{"formula": "In3AsO7", "sg": "C2221, no. 20", "xc": "r2SCAN", "electrons per atom (filled shells, As 4p)": 1.2, "band centre from the valence band top (filled shells, As 4p) [eV]": -5.53, "electrons per atom (filled shells, O 2p)": 4.9, "band centre from the valence band top (filled shells, O 2p) [eV]": -2.62}
{"formula": "C16H15N3O3S", "sg": "P-1, no. 2", "xc": "r2SCAN+rVV10", "nearest neighbours (H–N) [Å]": 1.03, "nearest neighbours (C–H) [Å]": 1.08, "nearest neighbours (C–N) [Å]": 1.29, "nearest neighbours (C–O) [Å]": 1.35, "nearest neighbours (C–C) [Å]": 1.38, "nearest neighbours (O–S) [Å]": 1.44}
{"formula": "PbMnPuO5", "sg": "C2/c", "xc": "r2SCAN+U", "volume [Å³ per atom]": 16.0}
{"formula": "Sr2MnRh3Ge4", "sg": "P-4m2, no. 115", "xc": "r2SCAN", "electrons per atom (filled shells, Mn 3d)": 5.6, "band centre from the Fermi level (filled shells, Mn 3d) [eV]": -3.05, "electrons per atom (filled shells, Rh 4d)": 8.5, "band centre from the Fermi level (filled shells, Rh 4d) [eV]": -2.61, "electrons per atom (filled shells, Ge 4s)": 1.5, "band centre from the Fermi level (filled shells, Ge 4s) [eV]": -8.92}